First-principles data

## NbCaSi2O7 (C2, No. 5)
r²SCAN results
electron density of states mass: 3.1 m_e
effective density of conduction states at 300 K: 1.4e+20 per cm³
distance to the next conduction band of its spin: 0.25 eV
distance to the conduction bottom of the other spin: 0.50 eV
hole mass: 20 m_e
hole density of states mass: 13 m_e

## Zn2MnPd2O8 (C2/m)
r²SCAN results
electron density of states mass: 2.3 m_e
effective density of conduction states at 300 K: 8.7e+19 per cm³
distance to the next conduction band of its spin: 0.10 eV
hole mass: 4.0 m_e
hole density of states mass: 4.9 m_e
effective density of valence states at 300 K: 2.8e+20 per cm³

## YScCmSbO7 (Imma, No. 74)
r²SCAN results
electron density of states mass: 0.54 m_e
effective density of conduction states at 300 K: 9.9e+18 per cm³
distance to the next conduction band of its spin: 0.81 eV
hole mass: 4.0 m_e
hole density of states mass: 11 m_e
effective density of valence states at 300 K: 9.7e+20 per cm³

## NbCs2Se2S (C2/m, No. 12)
r2SCAN+rVV10 results
electron density of states mass: 1.8 m_e
effective density of conduction states at 300 K: 6e+19 per cm³
distance to the next conduction band: 0.44 eV
hole mass: 3.7 m_e
hole density of states mass: 6.4 m_e
effective density of valence states at 300 K: 4.1e+20 per cm³

## AlAuLa2Se5 (Cmc2_1, No. 36)
r2SCAN+rVV10 results
electron density of states mass: 1.6 m_e
effective density of conduction states at 300 K: 4.9e+19 per cm³
distance to the next conduction band: 0.17 eV
hole mass: 0.85 m_e
hole density of states mass: 1.6 m_e
effective density of valence states at 300 K: 4.9e+19 per cm³

## InTeS (P2_1/c, No. 14)
r2SCAN+rVV10 results
electron density of states mass: 0.50 m_e
effective density of conduction states at 300 K: 8.9e+18 per cm³
distance to the next conduction band: 0.02 eV
hole mass: 0.39 m_e
hole density of states mass: 2.9 m_e
effective density of valence states at 300 K: 1.2e+20 per cm³

## TmTb3K4Se8 (R-3m, No. 166)
r2SCAN+rVV10 results
electron density of states mass: 0.99 m_e
effective density of conduction states at 300 K: 2.5e+19 per cm³
distance to the next conduction band: 0.01 eV
hole mass: 0.68 m_e
hole density of states mass: 1.3 m_e
effective density of valence states at 300 K: 3.9e+19 per cm³

## phosgenite (Pb2CO3Cl2)
r²SCAN results
electron density of states mass: 0.86 m_e
effective density of conduction states at 300 K: 2e+19 per cm³
distance to the next conduction band: 0.20 eV
hole mass: 1.1 m_e
hole density of states mass: 2.3 m_e
effective density of valence states at 300 K: 8.9e+19 per cm³

## Np2ZnCs2S6 (C2/m, No. 12)
r2SCAN+rVV10 results
electron density of states mass: 9.2 m_e
effective density of conduction states at 300 K: 7e+20 per cm³
distance to the next conduction band of its spin: 0.02 eV
hole mass: 28 m_e
hole density of states mass: 13 m_e
effective density of valence states at 300 K: 1.2e+21 per cm³

## Sn4OSe3 (Pmn2_1, No. 31)
r2SCAN+rVV10 results
electron density of states mass: 1.3 m_e
effective density of conduction states at 300 K: 3.9e+19 per cm³
distance to the next conduction band: 0.00 eV
hole mass: 0.45 m_e
hole density of states mass: 0.93 m_e
effective density of valence states at 300 K: 2.2e+19 per cm³

## RbLi2Mg2F7 (I4/mmm)
r²SCAN results
electron density of states mass: 0.56 m_e
effective density of conduction states at 300 K: 1e+19 per cm³
distance to the next conduction band: 1.86 eV
hole mass: 3.5 m_e
hole density of states mass: 7.4 m_e
effective density of valence states at 300 K: 5e+20 per cm³

## C16H26B2N2O8 (P1, No. 1)
r2SCAN+rVV10 results
electron density of states mass: 15 m_e
effective density of conduction states at 300 K: 1.5e+21 per cm³
distance to the next conduction band: 0.69 eV
hole mass: 16 m_e
hole density of states mass: 11 m_e
effective density of valence states at 300 K: 9.2e+20 per cm³

## C8H16CuN2O5 (Pmmn, No. 59)
r2SCAN+rVV10 results
electron density of states mass: 10 m_e
effective density of conduction states at 300 K: 8e+20 per cm³
distance to the next conduction band of its spin: 0.00 eV
hole mass: 4.4 m_e
hole density of states mass: 5.3 m_e
effective density of valence states at 300 K: 3e+20 per cm³

## Li6NClF2 (C2/m, No. 12)
r²SCAN results
electron density of states mass: 0.55 m_e
effective density of conduction states at 300 K: 1e+19 per cm³
distance to the next conduction band: 1.66 eV
hole mass: 3.5 m_e
hole density of states mass: 4.7 m_e
effective density of valence states at 300 K: 2.5e+20 per cm³

## LiBaFeF6 (P312)
r2SCAN+U results
electron density of states mass: 41 m_e
effective density of conduction states at 300 K: 6.6e+21 per cm³
distance to the next conduction band of its spin: 0.00 eV
distance to the conduction bottom of the other spin: 2.88 eV
hole mass: 9.6 m_e
hole density of states mass: 11 m_e

## WBa2N3 (P-1, No. 2)
r²SCAN results
electron density of states mass: 1.1 m_e
effective density of conduction states at 300 K: 2.9e+19 per cm³
distance to the next conduction band: 0.53 eV
hole mass: 8.8 m_e
hole density of states mass: 13 m_e
effective density of valence states at 300 K: 1.2e+21 per cm³

## C12H6N4 (P-1, No. 2)
r2SCAN+rVV10 results
electron density of states mass: 3.2 m_e
effective density of conduction states at 300 K: 1.4e+20 per cm³
distance to the next conduction band: 0.90 eV
hole mass: 2.0 m_e
hole density of states mass: 6.6 m_e
effective density of valence states at 300 K: 4.2e+20 per cm³

## CoCaSi4O10 (Ccce, No. 68)
r2SCAN+U results
electron density of states mass: 1.4 m_e
effective density of conduction states at 300 K: 4.2e+19 per cm³
distance to the next conduction band of its spin: 0.00 eV
distance to the conduction bottom of the other spin: 0.79 eV
hole mass: 16 m_e
hole density of states mass: 8.8 m_e

## PuPa3N7 (Cmcm, No. 63)
r²SCAN results
electron density of states mass: 2.6 m_e
effective density of conduction states at 300 K: 1e+20 per cm³
distance to the next conduction band of its spin: 0.23 eV
hole mass: 3.7 m_e
hole density of states mass: 5.5 m_e
effective density of valence states at 300 K: 3.2e+20 per cm³

## Rb3CuMn2Cl9 (C2/m)
r2SCAN+U results
electron density of states mass: 0.88 m_e
effective density of conduction states at 300 K: 2.1e+19 per cm³
distance to the next conduction band of its spin: 3.55 eV
hole mass: 1.6 m_e
hole density of states mass: 3.5 m_e
effective density of valence states at 300 K: 1.6e+20 per cm³

## SrThB2O6 (R-3, No. 148)
r²SCAN results
electron density of states mass: 0.58 m_e
effective density of conduction states at 300 K: 1.1e+19 per cm³
distance to the next conduction band: 0.05 eV
hole mass: 3.7 m_e
hole density of states mass: 3.7 m_e
effective density of valence states at 300 K: 1.8e+20 per cm³

## Gd3LaS6 (P2_1/m, No. 11)
r²SCAN results
electron density of states mass: 0.85 m_e
effective density of conduction states at 300 K: 2e+19 per cm³
distance to the next conduction band of its spin: 0.53 eV
hole mass: 0.77 m_e
hole density of states mass: 0.96 m_e
effective density of valence states at 300 K: 2.4e+19 per cm³

## PaLiCsTe3 (P2_1/m, No. 11)
r2SCAN+rVV10 results
electron density of states mass: 11 m_e
effective density of conduction states at 300 K: 8.9e+20 per cm³
distance to the next conduction band of its spin: 0.04 eV
hole density of states mass: 18 m_e
effective density of valence states at 300 K: 1.9e+21 per cm³
distance to the next valence band of its spin: 0.04 eV

## Hf2Zn2BaO7 (I4/mmm, No. 139)
r²SCAN results
electron density of states mass: 0.45 m_e
effective density of conduction states at 300 K: 7.5e+18 per cm³
distance to the next conduction band: 0.52 eV
hole mass: 1.3 m_e
hole density of states mass: 3.3 m_e
effective density of valence states at 300 K: 1.5e+20 per cm³